OH-terminated α-cristobalite SiO₂(101) with 4.9 single Si-OH groups per nm², band of the bend of OH bonded to Si (mixed with the Si-O stretch of OH bonded to Si; motion of the slab's own bonds; 3 modes per cell) at the reacting site after the step O-H* + HfI4 → O-HfI3* + HI, computational cell 1.6 nm² in area by HSE06-D3(BJ) (remark: not checked against measurements; the product may have lower forms; less sure, as it couples to atoms that were held) -> per-cell infrared absorption intensity for light polarized normal to the surface 160 km/mol